Calculated properties

Crystal  Space group  System  Method  E_rel (reference: P3m1 ordering, 33% unlike pairs) [meV atom⁻¹]
GaAlN2  P3m1  P3m1 order with 17% unlike pairs  MACE-MPA-0 (machine-learned potential)  -1.485